Calculations on the band of the C-C stretch of CH3 bonded to C (the 3rd highest in wavenumber of 3 such; 2 modes per cell) at the reacting site after the step O-H* + Mo(NtBu)2(NMe2)2 → O-Mo(NtBu)2(NMe2)* + HNMe2 on α-cristobalite SiO2(101) with 4.9 single silanols per nm² (1.6 nm² cell) with PBEsol (remark: not checked against measurements; the product may have lower forms; rough, from few k-points) yield an IR intensity per cell summed over both in-plane directions of 48 km/mol.